Calculated properties

We ran ωB97X-D3(BJ) on the product complex of the gas-phase ligand exchange TiCl4 + AlI3 → TiCl3I + AlClI2 (singlet) and found that its entropy at 298 K and 1 bar relative to the separated reactants is -160.4 J/(mol K), its Cl-Al distance (additional bond between the two reactants) is 2.23 Å, its Cl-Al Mayer bond order (additional bond between the two reactants) is 0.72 and its total Hirshfeld charge on the first reactant's atoms is -0.01 e.